crystal & case & method & remark & C_Q (e²qQ/h) of ¹⁷O [MHz] \\
\hline
amorphous InGaZnO4 of low density (5.53 g/cm³) & O atom (bonded to 1 In and 2 Ga at 1.83 to 2.11 Å), defect-free, quenched sample 5 & HSE06 on r2SCAN geometries & such values missed their lab check; a learned potential made the glass & 5.98 \\